Simulation summary

| crystal | symmetry | case | theory | remark | result |
|---|---|---|---|---|---|
| first transition state in the aqueous cleavage of the In-O bond of In(OH)2(H2O)-OZn(OH)(H2O)2 (a cluster model of an oxide of In, Ga, Zn or Sn, such as IGZO or ITO) by oxalic acid | - | 3 further explicit waters, etchant at 1 mol/L, a path on which the metal first binds the new group; at this point: In-O forms | B3LYP-D4/C-PCM | - | In–O distance to the leaving group 2.143 angstrom; magnitude of the unstable-mode frequency 80 cm^-1; length of the forming In–O bond 3.059 angstrom; ∠(incoming group···central atom–leaving group) 81 degrees |
| monoclinic hafnium oxide | - | native oxygen interstitial, overall spin moment 0 μB when the defect charge is +2, 1 μB when it is +1 | HSE06 | a lower electronic state was found; the carrier changes its orbital on the way; the host also self-traps holes; such barriers missed their lab check, and real ones can be far lower | classical hole capture barrier at charge +1 from the configuration coordinate diagram 0.21 eV |
| Al(NMe2)3 adsorbed on Si(100)-(2×1), with one Cl on each dimer atom | - | coverage 0.85 per nm², reacted: AlC6H18N3Cl (with Cl from the surface, on Si) | rev-vdW-DF2//r²SCAN+rVV10 | not checked against measurements; counts from the monomer, though the vapour can be largely dimers; other products may be lower | reaction energy for chemisorption from the gas, with reaction at the surface (negative = exothermic) -0.75 eV |
| α-quartz silica | P3<sub>2</sub>21, No. 154 | substitutional carbon on the oxygen site, overall spin moment 0 μB when the defect charge is +2, 1 μB when it is +1 | HSE06 | one charge is never the lowest (negative U); such values missed their lab check | spectral width of the emission at T = 0 K (e⁻ capture, initial q = +2) 0.79 eV |
| one adsorbed Ru atom on an Ir(111) substrate | - | - | r²SCAN+rVV10 | functionals disagree on its spin | d<sub>min</sub>(adatom–Ir) at the lowest-energy adsorption site 2.47 angstrom; height above the topmost atom of the clean surface at the most stable adsorption site 1.89 angstrom; Bader charge in the most favourable adsorption site 0.34 e; magnitude of the adatom's Hirshfeld magnetic moment (spin only) at the lowest-energy site 2.31 Bohr magnetons; E<sub>hcp</sub> − E<sub>fcc</sub> -0.067 eV |
| O_ad on acac/Ru(0001) with an acac areal density of 1.9 nm⁻² | - | 1.59 nm² cell, acac: acetylacetonate | optB88-vdW//rev-vdW-DF2 | the same calculation in rev-vdW-DF2 missed its lab check on clean surfaces; the clean surface's cell may differ in width | adsorption energy relative to that on the clean surface (positive = destabilized) 0.20 eV |
| tungsten | Im-3m, No. 229 | P replacing W at the peak of the γ-surface path for a 1/2[1-11] displacement on (110) | RPBE on r²SCAN geometries | not checked against measurements | E<sub>seg</sub> at the site nearest the fault plane, negative for binding -1.139 eV |
| the reaction CH3CNH* → CH2CNH* + H* on Rh(111) | - | - | harmonic transition-state theory on optB88-vdW//rev-vdW-DF2 | the same calculation in rev-vdW-DF2 missed its lab check on barriers | decadic logarithm of the forward rate coefficient in s⁻¹ at 200 °C 4.4; decadic logarithm of the forward rate coefficient in s⁻¹ at 300 °C 5.8; decadic logarithm of the forward rate coefficient in s⁻¹ at 400 °C 6.9; log10 of the reverse rate coefficient in s⁻¹ per surface site at 300 °C, for unit coverages of the reacting species 7.2 |
| free pair of neutral phosphorus and molybdenum atoms | - | lowest-energy state found, zero impact parameter, as a function of c.m. collision energy | scalar-relativistic PBE0 | not checked against measurements | distance of closest approach at 1 eV 1.683 angstrom; distance of closest approach at 3 eV 1.619 angstrom; distance of closest approach at 10 eV 1.474 angstrom; distance of closest approach at 30 eV 1.276 angstrom; distance of closest approach at 100 eV 1.016 angstrom; distance of closest approach at 300 eV 0.773 angstrom |
| substitutional S at a top-layer Al site of the Al/Rh-terminated RhAl(110) surface | - | S moves off-site on relaxation | rev-vdW-DF2 | - | vertical position of S above the clean surface's outermost atoms 0.90 angstrom; S displacement from the ideal lattice site 1.33 angstrom; closest sulfur–aluminum contact distance 2.32 angstrom; closest sulfur–rhodium contact distance 2.40 angstrom; atoms-in-molecules (AIM) charge of sulfur -0.75 e; max. host atom displacement 0.12 angstrom |
| a-InGaZnO (In:Ga:Zn = 3:1:1) | - | O atom (bonded to 3 In and 1 Ga; 3.33 Å from the defect) at an O vacancy holding one H (charge -1; as H on metal; the missing O was bonded to 2 In and 2 Zn; nearest metals Ga at 1.6 Å, In at 1.6 Å, Zn at 2.1 Å, Ga at 3.2 Å and Zn at 3.4 Å) | HSE06 on r²SCAN geometries | such values missed their lab check; a learned potential made the glass; it may ionize in a larger cell; metals trap two of the electrons, and in HSE06 such forms are almost never as stable as charge +1 | nuclear quadrupole coupling constant C_Q of ¹⁷O -2.85 MHz |
| RuSb | Pnma | - | r²SCAN + Boltzmann transport | this method missed its lab check; the mean free path is too short for Boltzmann transport to be reliable | phonon-limited electrical resistivity along a at 373 K 125 μΩ-cm; electrical resistivity due to phonon scattering at 373 K, current along b 44.7 μΩ-cm; ρ<sub>ph</sub> along the c axis at 373 K 88.8 μΩ-cm; directionally averaged electron-phonon resistivity at 373 K 72.1 μΩ-cm |